According to DFT-r2SCAN, Al on Zr's site next to C on O's site in monoclinic ZrO2 (P21/c) (charge +2, at a 3-fold site of O, C1 symmetry) has a ⟨d(C–O)⟩ over 2 O neighbors of the defect C of 1.365 angstrom, a ⟨d(Al–O)⟩ over 3 O neighbors of the defect Al of 1.864 angstrom and a net spin magnetic moment of 1 μB.